Compound; Symmetry; System; Theory; Remark; Result
KLiZnO2; P3m1; -; HSE; -; calculated smallest direct gap 3.356 eV
Ga2Al3As5; C2; -; r²SCAN; -; calculated smallest direct gap 1.945 eV
CdSnSiO5; C2/c; -; r2SCAN+D3(BJ)-ATM; -; mean electron mass 0.33 electron masses
WTiSe3Te; P3m1; -3% (0001) biaxial strain; rVV10; -; "lattice constant a 3.358 Å; lattice constant c 27.32 Å; density 7.419 g/cm³; mean distance to the nearest neighbour 2.626 Å; shortest distance from Te to its first shell of neighbours 2.795 Å; longest distance from Te to its first shell of neighbours 2.803 Å"
fluorite-type AuIn2; -; -0.5% (110) biaxial strain; GGA-PBEsol; -; lowest optical phonon at the zone centre (negative if imaginary) 116.0 cm⁻¹
CsCaAs; P4/nmm; -; GW (G0W0 from PBEsol); -; calculated band gap 2.30 eV
K2AgSbO4; I-4; -; r2SCAN+D3(BJ); without LO-TO splitting; top optical phonon 703 cm⁻¹
Li6YLuAs4; C2/m; (100)-plane biaxial strain: +3%, cell clamped out of plane; PET-OMat-S (machine-learned potential); -; lowest optical phonon at the zone centre (negative if imaginary) 72.27 cm⁻¹